Computed values

## reaction W((CH3)3CN)2(N(CH3)2)2* → W((CH3)3CN)(N(CH3)2)2* + (CH3)3CN* on Si-terminated tetragonal WSi2(112)
harmonic transition-state theory on optB88-vdW//rev-vdW-DF2 results
remark: the same calculation in rev-vdW-DF2 missed its lab check on barriers
log10 of the forward rate constant in s⁻¹ (200 °C): -9.3
log10 of the forward rate constant in s⁻¹ (300 °C): -5.5
log10 of the forward rate constant in s⁻¹ (400 °C): -2.8
log10 of the backward rate constant in s⁻¹ (300 °C, per site at unit coverages): -14.5
log10 of the reaction probability per collision from the gas (300 °C): -1.1

## the reaction Mo(Cp)* → Mo(cyclo[CCHCHCHCH])* + H* on Mo/Si-terminated tetragonal MoSi2(110)
harmonic transition-state theory on r²SCAN+rVV10//rev-vdW-DF2 results
remark: the same calculation in rev-vdW-DF2 missed its lab check on barriers
log10 of the forward rate constant in s⁻¹ (200 °C): 4.5
log10 of the forward rate constant in s⁻¹ (300 °C): 5.8
log10 of the forward rate constant in s⁻¹ (400 °C): 6.7
log10 of the backward rate constant in s⁻¹ (300 °C, per site at unit coverages): 8.7

## bare (0001)-oriented ruthenium surface, ordered monolayer of the sulfonic acid C6H6O3S (R-SO3H → RSO3* + ½ H2, R = phenyl), 3.97 molecules per nm², 2 per cell
rev-vdW-DF2 results
remark: this kind of calculation missed its lab check
monolayer thickness (from the uncoated surface's top atom to the molecules', not counting H): 7.2 Å

## hydroxylated (0001) surface of α-Al₂O₃ with a bridging OH density of 15.3 nm⁻², Al atom (in C2H5Al; bonded to 2 C, and to 2 O of the surface) of the adsorbed product of the step O-AlMe2* + O → O-AlMe(CH2)* + OH (earlier: AlMe3 monomer binds at O-H and loses Me as CH4), coverage 0.73 per nm²
r²SCAN+rVV10 results
remark: the product may have lower forms
shortest bond length Al-C: 1.98 Å
longest bond length Al-C: 1.99 Å
shortest bond length Al-O (to the surface): 1.77 Å
longest bond length Al-O (to the surface): 1.88 Å
height above the adsorbate-free surface's top heavy atom: 1.4 Å

## a-InGaZnO (In:Ga:Zn = 1:1:4), O atom (bonded to 1 In, 1 Ga and 2 Zn; 3.66 Å from the defect) at interstitial H (charge -1; as a hydroxyl; nearest metals Zn at 2.5 Å, Zn at 2.5 Å, Zn at 2.5 Å, Zn at 2.8 Å and Ga at 3.2 Å)
DFT-r2SCAN results
remark: such values missed their lab check; a learned potential made the glass; it may ionize in a larger cell; metals trap two of the electrons, and in HSE06 such forms are almost never as stable as charge +1
quadrupole coupling C_Q of ¹⁷O: 4.05 MHz
field-gradient asymmetry η: 0.05

## F_O defect in amorphous InGaZnO₄ with a low mass density of 5.53 g cm⁻³, at an O site originally bonded to Ga at 1.87 Å, In at 2.11 Å, In at 2.24 Å, In at 2.42 Å
HSE06 (relaxed in HSE06) results
remark: a learned potential made the glass; not checked against measurements; one site in one model; includes a lasting rearrangement of the glass
Fermi level, counted upwards from the conduction band minimum, at which the ion takes two electrons and parts into a neutral O vacancy and a distant ion (charge +1): 0.47 eV

## Si₂CN₄ [Aea2], Cd substituting for C (Cd_C)
DFT-HSE06 results
remark: a further charge may be stable
lowest stable charge: -2 e

## fluorinated (1̄11) facet of m-HfO₂ (θ_F = 18.3 nm⁻²), surface Hf atom (bonded to 3 O, 4 F and H; 2.2 Å below the adsorbate-free surface's top heavy atom) beside intact adsorbed Si2H6, coverage 0.76 per nm²
r²SCAN ΔSCF on r²SCAN+rVV10 geometries results
remark: its lab check passed, but had no case like this; the surface is metastable, as it has a lower form; its calibration, in a metal, may not carry over; less sure, as electrons probably drifted into a level that the hole pulls down; less sure for a transition metal in a compound
core-level Hf 4f7/2 binding energy (from the vacuum level of the adsorbate-free surface, calibrated to one measured line): 24.74 eV

## a shorted capacitor of polar (Pca21) Hf0.5Zr0.5O2 (001) between ZrN(001) electrodes, 8 cation planes thick, ordered alloy, rock-salt ZrN strained to fit the film, abrupt single-domain model, polarization counted from cubic fluorite
TASK on r²SCAN+rVV10 geometries results
remark: the same calculation in HSE06 missed its lab check
electron barrier (interface that the polarization points away from): 1.32 eV
electron barrier (interface that the polarization points toward): 1.31 eV
hole barrier (interface that the polarization points away from): 4.02 eV
hole barrier (interface that the polarization points toward): 4.03 eV

## the transition state of the gas-phase protolysis Cu(iPr-amd) + (CH3)2NNH2 → Cu(CH3N(CH3)NH) + HiPr-amd, singlet path; HiPr-amd: N,N'-diisopropylacetamidine, iPr-amd: N,N'-diisopropylacetamidinate
ωB97X-D3(BJ) results
magnitude of the imaginary frequency: 1344 cm-1
total Hirshfeld charge on the first reactant's atoms: 0.09 e

## fluorinated wurtzite ZnO(0001), with 5.6 bridging F per nm², O atom (in C2H3O2; bonded to C, and to Zn of the surface; one of 2 alike) of reacted acetic acid (split into C2H3O2 (on Zn) and H (on F)), coverage 0.92 per nm²
r²SCAN+rVV10 results
remark: the slab has an unscreened polarization field; other products may be lower
bond length O-C: 1.29 Å
bond length O-Zn (to the surface): 2.11 Å
height above the adsorbate-free surface's top heavy atom: 0.4 Å

## MoSe₂ (2H polytype, P63/mmc) containing 5.0×10²⁰ P atoms per cm³ on 1.56% of its Se lattice sites, bulk layered crystal, periodic array of neutral dopants, at the undoped r2SCAN+rVV10 lattice, no spin-orbit coupling
TASK on r²SCAN+rVV10 geometries results
remark: not checked against measurements
spin splitting of the valence band edge (minority minus majority): 0.014 eV

## Zr₂Al₂O₇ in non-crystalline form, reaction Zr-O + NH3 → Zr-NH2 + H-O of one molecule with one Zr-O bond, at one 2.03 Å bond picked for a low transition state and for a low product, with the attacked Zr bonded to 7 O, and the leaving O to 1 Al and 2 Zr at angles of 104° and 129° to the bond
PBE0-D3(BJ) on r²SCAN+rVV10 geometries results
remark: the same calculation in r2SCAN+rVV10 missed its lab check on reaction energies; a learned potential made the glass; other bonds change too; the search is unsure in glasses with a metal; the attacked bond doesn't fully break
reaction energy (from the free gas and the empty glass, negative if favourable): 0.47 eV

## one Sb adatom at the A step of Ir(111), the step with a square microfacet
r²SCAN+rVV10 results
remark: this method missed its lab check on barriers
hopping barrier on the upper terrace: 0.352 eV
hopping barrier along the step's foot: 0.745 eV
barrier for descending the step by a hop, from its upper edge: 0.235 eV
Ehrlich-Schwoebel barrier by a hop (descent saddle less terrace saddle): -0.130 eV

## a-In-Zn-O (cation ratio In:Zn = 5:1), In atom (neighbours O at 2.08, 2.13, 2.17 and 2.20 Å; H at 1.86 Å; nearest metal In at 3.15 Å; 1.86 Å from the defect) at an O vacancy holding one H (charge +1; as H on metal; the missing O was bonded to 3 In; nearest metals In at 2.0 Å, In at 2.0 Å, In at 2.2 Å, Zn at 3.3 Å and In at 3.6 Å)
LAK ΔSCF on r²SCAN geometries results
remark: not checked against measurements; a learned potential made the glass; without the cell's charged background, about 0.2 eV higher per unit of positive charge
core-level In 3d binding-energy shift (relative to its element's mean in the defect-free film): 0.43 eV

## ZrSiO4 [I41/amd], La on Zr's site next to La on Zr's site, charge -1, spin 1/2, about Cs symmetry, nucleus: La with 8 O at 2.29 to 2.53 Å, part of the defect, 2.41 Å from the atom with the most spin
PBEsol on HSE06 geometries results
net spin on the atom (in its Voronoi cell): 0.017 electrons

## amorphous SiO2 of low density, reaction Si-O + H2 → Si-H + H-O of one molecule with one Si-O bond, at one 1.64 Å bond picked for a low product, with the attacked Si bonded to 4 O, and the leaving O to 2 Si at an angle of 134° to the bond
PBE0-D3(BJ) on r²SCAN+rVV10 geometries results
remark: barely checked against measurements; the glass is a bond-switching model; probably about 0.2 eV too low, to judge by coupled cluster on molecules
transition-state energy (relative to the free gas and the empty glass): 2.23 eV
activation barrier (from the molecule's lowest state beside the bond): 2.36 eV

## a-InGaZnO (In:Ga:Zn = 3:2:1), In atom (bonded to 4 O and 1 H; to 5 O without the defect; 1.90 Å from the defect) at an O vacancy holding one H (charge +1; as H on metal; the missing O was bonded to 1 In, 1 Ga and 2 Zn; nearest metals In at 2.0 Å, Zn at 2.1 Å, Zn at 2.3 Å, Ga at 2.5 Å and In at 3.6 Å)
LAK on r²SCAN geometries results
remark: such values missed their lab check, which had only other elements; a learned potential made the glass; includes a lasting rearrangement of the glass
quadrupole coupling C_Q of ¹¹⁵In: -112 MHz

## Ge(100)(2×1) with 0.5 ML OH and 0.5 ML H paired on each dimer, with OH confined to one side of the row, Al atom (in C2H6Al; bonded to 2 C, and to 2 O of the surface) of the adsorbed product of the step O-H* + AlMe3 → O-AlMe2* + CH4, coverage 0.78 per nm²
r²SCAN ΔSCF on r²SCAN+rVV10 geometries results
remark: not checked against measurements; the product may have lower forms
core-level Al 2p3/2 binding-energy shift (relative to Al bonded to 3 C in gaseous AlMe3): -2.01 eV
initial-state part of the Al 2p3/2 shift (relative to Al bonded to 3 C in gaseous AlMe3): -0.41 eV
final-state (screening) part of the Al 2p3/2 shift (relative to Al bonded to 3 C in gaseous AlMe3): -1.60 eV

## bare (0001)-oriented titanium surface, ordered monolayer of the carboxylic acid C9H18O2 (R-COOH → RCOO* + ½ H2, R = octyl), 5.39 molecules per nm², 2 per cell
optB88-vdW on rev-vdW-DF2 geometries results
remark: not checked against measurements; r2SCAN+rVV10's magnetism here may be an artefact; a carboxylate has bent over, and binds through its carbon too; without spin, though the layer may be magnetic
reaction energy per molecule (from the uncoated surface and the gas, negative if favourable): -5.51 eV

## a-Ga-Zn-O (cation ratio Ga:Zn = 1:2), Zn atom (neighbours O at 2.00, 2.00, 2.02, 2.13 and 2.23 Å; nearest metal Ga at 2.99 Å; 4.88 Å from the defect) at an O vacancy holding one H (charge 0; as H on metal; the missing O was bonded to 1 Ga and 2 Zn; nearest metals Zn at 1.7 Å, Ga at 1.9 Å, Zn at 2.3 Å, Zn at 3.2 Å and Zn at 3.4 Å)
DFT-r2SCAN results
remark: not checked against measurements; a learned potential made the glass; it may ionize in a larger cell; the isotropic part lacks core polarization; this form is never the stable one in HSE06
isotropic ⁶⁷Zn hyperfine coupling: 18.3 MHz
principal ⁶⁷Zn hyperfine value (smallest in size): 17.4 MHz
principal ⁶⁷Zn hyperfine value (middle in size): 17.7 MHz
principal ⁶⁷Zn hyperfine value (largest in size): 19.8 MHz

## rock-salt AlN co-doped with 4.17 at.% Ca and 4.17 at.% Ge (cation basis), stress-free, one quasi-random Al44Ca2Ge2N48 cell
HSE06 on r²SCAN+rVV10 geometries results
remark: the same calculation in r2SCAN+rVV10 missed its lab check
energy relative to the wurtzite phase: 347.9 meV per formula unit

## Si₄O₅N₂ in non-crystalline form, reaction Si-N + HCl → Si-Cl + H-N of one molecule with one Si-N bond, at one 1.73 Å bond picked as typical, with the attacked Si bonded to 2 O and 2 N, and the leaving N to 3 Si at angles of 107° and 129° to the bond
r²SCAN on r²SCAN+rVV10 geometries results
remark: barely checked against measurements; a learned potential made the glass; probably about 0.2 eV too low, to judge by coupled cluster on molecules; the attacked bond doesn't fully break
transition-state energy (relative to the free gas and the empty glass): 1.67 eV
activation barrier (from the molecule's lowest state beside the bond): 1.87 eV

## MoCl₅ + SiHCl → Mo(SiHCl₂)Cl₄ (insertion, gas phase)
ωB97X-D3(BJ) results
remark: an atom bridges the metal and another atom in the product
Mo-Cl distance (broken bond, in the product): 4.00 Å
Mo-Cl Mayer bond order (broken bond, in the product): 0.03
Mo-Si distance (new bond in the product): 2.49 Å
Mo-Si Mayer bond order (new bond in the product): 0.87
Si-Cl distance (new bond in the product): 2.03 Å
Si-Cl Mayer bond order (new bond in the product): 1.24

## structurally amorphous Co₆₅W₃₅, melt-quenched, begun with parallel moments, atoms at rest
r²SCAN + Kubo-Greenwood on PBEsol geometries results
remark: the same calculation in PBEsol missed its lab check on glasses; not fully relaxed; this functional tends to overestimate metals' moments; a learned potential made the glass
residual resistivity of one spin channel alone (spin parallel to the starting moments): 280 μΩ cm
residual resistivity of one spin channel alone (spin antiparallel to the starting moments): 310 μΩ cm

## fcc Cu Σ5(210)[001] symmetric tilt grain boundary with substitutional Ta, one Ta atom per 0.14 nm² of boundary, pulled along its normal at 0 K with the lateral lattice held, 30-site bicrystal 3.6 Å across at its narrowest with boundaries 12 Å apart, strain counted from the clean bicrystal's length, tension positive
DFT-r2SCAN results
normal stress (at 18% strain): 19.9 GPa
normal stress (at 21% strain): 21.0 GPa
normal stress (at 24% strain): 21.5 GPa
normal stress (at 27% strain): 21.9 GPa
normal stress (at 28.5% strain): 22.0 GPa

## CHCHC adspecies on the Al termination of Ni₂Al₃(101̄1)
optB88-vdW//rev-vdW-DF2 results
remark: the same calculation in rev-vdW-DF2 missed its lab check
formation energy (against CH4(g) and H2(g)): 2.98 eV

## CuAu-I ordered InGaAs2 [P-4m2], vacancy of Ga next to interstitial H, In and Ga in alternate (001) planes (the real alloy is mostly random), charge -2, Cs symmetry, atom: the defect's H, with 1 As as neighbours
DFT-r2SCAN results
single-atom (Einstein) wavenumber (stiffest axis, with all other atoms held): 2160 cm-1
single-atom (Einstein) wavenumber (middle axis, with all other atoms held): 561 cm-1
single-atom (Einstein) wavenumber (softest axis, with all other atoms held): 494 cm-1

## reaction Cu(hfac)(cod)* → Cu(hfac)* + cod* on Al-terminated θ-CuAl2(001) precovered with 3.8 CH3 per nm², 1.83 nm² cell, cod: 1,5-cyclooctadiene, hfac: hexafluoroacetylacetonate
harmonic transition-state theory on RPBE//rev-vdW-DF2 results
remark: the saddle has no imaginary mode on a rigid slab; the surface itself rearranges; the search may have missed a lower arrangement of the layer; may be too fast, as any rise to the separated fragments isn't counted; further bonds break past the saddle
log10 of the reaction probability per collision from the gas (300 °C, if the layer doesn't block it): -11.3

## a-In-Ga-O (cation ratio In:Ga = 1:1), In atom (with a share of the trapped electrons; neighbours O at 2.12, 2.14, 2.16, 2.18 and 2.20 Å; nearest metal Ga at 3.04 Å; 2.37 Å from the defect) at an O vacancy (charge 0; the missing O was bonded to 3 In and 1 Ga; nearest metals In at 1.7 Å, In at 2.0 Å, In at 2.4 Å, Ga at 2.4 Å and Ga at 3.4 Å)
DFT-r2SCAN results
remark: such values missed their lab check, which had only other elements; a learned potential made the glass
quadrupole coupling C_Q of ¹¹⁵In: 268 MHz
field-gradient asymmetry η: 0.20

## bare, unpassivated (111) Cu₂O, surface Cu atom (bonded to O and H, and to C of the adsorbate; 0.7 Å below the adsorbate-free surface's top heavy atom) beside reacted SiH2(NHtBu)2 (split into C8H21N2Si (on Cu and O) and OH (with O from the slab, with no bond to the surface)), coverage 0.81 per nm²
r²SCAN on r²SCAN+rVV10 geometries results
remark: another termination may be more stable; the surface is metastable, as it has a lower form; includes a rearrangement of the slab; other products may be lower
Bader charge of Cu (ground state): 0.49 e
Bader charge of Cu (with the core hole, counting its charge): 0.99 e

## bare W(110), ordered monolayer of the carboxylic acid C7HF5O2 (R-COOH → RCOO* + ½ H2, R = pentafluorophenyl), 4.04 molecules per nm², 2 per cell
optB88-vdW on rev-vdW-DF2 geometries results
remark: not checked against measurements
reaction energy per molecule (from the uncoated surface and the gas, negative if favourable): -2.92 eV